Simulation summary

With B2GP-PLYP-D3(BJ)//ωB97X-D3(BJ), we obtain for gaseous RuH⁻ (triplet, anion of: ruthenium monohydride) a quintet–triplet electronic energy gap (E$_Q$ − E$_T$) of 0.17 eV.
With PBE0-D3(BJ)//ωB97X-D3(BJ), we obtain for gaseous Mo(iPrCp)⁺ (triplet, rearranged, cation of: (isopropylcyclopentadienyl)molybdenum) a quintet–triplet electronic energy gap (E$_Q$ − E$_T$) of 0.20 eV.
With PBE0-D3(BJ)//ωB97X-D3(BJ), we obtain for gaseous RuClBr2⁺ (triplet, cation of: dibromochlororuthenium) (remark: a ground state's spin is unsure) a quintet–triplet electronic energy gap (E$_Q$ − E$_T$) of 0.03 eV.